- H interstitial near the amorphous SiO2/monolayer MoS2 interface, 0.4 Å inside 1L MoS2 from interface #1, 1 O neighbours at charge +1, 1 S neighbours at charge -1: TASK (remark: one site in one model; a metastable level in HSE06; the same calculation in HSE06 missed its lab check) (0/-1) charge transition level above the VBM of monolayer MoS2 1.66 eV